r2SCAN+rVV10 gives tetragonal SnSc₄Te₃ (space group I4/mmm) a reflectivity at 450 nm of 36 %, a reflectivity at 550 nm of 37 %, a reflectivity at 633 nm of 38 % and a reflectivity at 650 nm of 38 %.